| formula | space group | system | functional | result |
|---|---|---|---|---|
| BiSbSe3 | Pmn21 | - | DFT (LDA) | volume per atom 27 Å^3/atom |
| RbLiRhF₆ | P312, #149 | (112̄0) slab, d_slab = 7.9 Å | DFT-r2SCAN | nearest-neighbor distance averaged over all atoms 1.953 Å; separation of the film's two opposite outermost atomic planes 7.293 Å; shortest interatomic distance d_min 1.713 Å |